crystal & space group & case & theory & remark & result \\
\hline
KAuC2 & P42/mmc & - & DFT-HSE06 & - & minimum optical phonon frequency ω_min at the Γ point (imaginary modes negative) 23.82 cm⁻¹ \\
rhombohedral ordered ZnSe0.25Te0.75 & R-3m, rhombohedral & - & OFR2 & - & mean density of states in a window of roughly ±0.2 eV centred on EF 0.419 states/eV per atom \\
orthorhombic SrMg2AuAg & Fmm2, orthorhombic & - & MACE-MPA-0 (machine-learned potential) & - & average volume per atom 24.8 Å³ per atom \\
BaLaAgS3 & Cmcm & -1.5% uniaxial strain along [001] & DFT-r2SCAN & - & average volume per atom 26.2 Å³ per atom \\
Ba2Mg2As2O & I4/mmm & - & DFT-r2SCAN & - & average volume per atom 23.7 Å³ per atom \\
TaNbCN & Pmma & - & DFT-r2SCAN & - & mean density of states in a window of roughly ±0.2 eV centred on EF 0.429 states/eV per atom \\
PdCoO2 delafossite & - & (0001) in-plane biaxial strain of +1.2% & PET-MAD-S 1.6 (machine-learned potential) & - & minimum optical phonon frequency ω_min at the Γ point (imaginary modes negative) 152.7 cm⁻¹ \\
hexagonal LiSrP & P-6m2, hexagonal & (11-20) in-plane biaxial strain of -1.2% & AM05 & without LO-TO splitting & ω_max(Γ) 458 cm⁻¹ \\